Computed values

Ag2AuHf in I4/mmm was studied in MACE-MPA-0 (machine-learned potential), where its minimum optical phonon frequency ω_min at the Γ point (imaginary modes negative) equals 92.64 cm^-1. Within EV93, Ag2I4S in I4/m is found to have an electron effective mass of 0.74 mₑ. Within r2SCAN, AlIn2LuSSe5 in P1 is found to have a mean atomic volume of 24.1 Å3/atom. AuBaLaTe3 in Cmcm was studied in r2SCAN, where its mean atomic volume equals 34.4 Å3/atom. Within HSE06, Cs3RbN6I2 in P4 is found to have a theoretical band-gap energy of 5.27 eV. Within PBEsol, Ag2Al2La in I4/mmm is found to have a minimum optical phonon frequency ω_min at the Γ point (imaginary modes negative) of 58.44 cm^-1. Cd2Ti in P4/nmm was studied in HISS (remark: doubtful), where its density of states within about 0.2 eV of the Fermi energy equals 0.408 states/eV per atom. Within r2SCAN+rVV10, SrGe2Br6 in C2/m (remark: doubtful) is found to have a minimum optical phonon frequency ω_min at the Γ point (imaginary modes negative) of -59.61 cm^-1. Within PBEsol+DMFT, V4CN3 in Cmm2 is found to have a long-time d-shell moment in the paramagnet (maximum over sites) of 0.153 μB, a largest instantaneous d-shell magnetic moment of 1.703 μB and a quasiparticle mass enhancement factor m*/mb of 1.255. Within B3PW91, SiSe2 in P-3m1 is found to have a theoretical lowest direct bandgap of 2.285 eV. Within PBEsol, AgPdRhZr in Pmmm is found to have a mean atomic volume of 15.9 Å3/atom. Within PBEsol+DMFT, HfNi4Si4Ta in Cmmm (at 10 GPa) is found to have a long-time d-shell moment in the paramagnet (maximum over sites) of 0.054 μB, a largest instantaneous d-shell magnetic moment of 0.947 μB and a quasiparticle mass enhancement factor m*/mb of 1.117. O4SrZn3 in Pm-3m was studied in rigid-ion Morse (force field), where its minimum optical phonon frequency ω_min at the Γ point (imaginary modes negative) equals -168.6 cm^-1. AuCl3Rb4 in Cmmm was studied in WC, where its theoretical lowest direct bandgap equals 3.474 eV. Within PBEsol, RbNbS2 in P-6m2 (on the lattice of KNbS2) is found to have a theoretical band-gap energy of 0.84 eV. Within PBEsol, Nb8TaW3 in C2/m is found to have a mean atomic volume of 17.0 Å3/atom.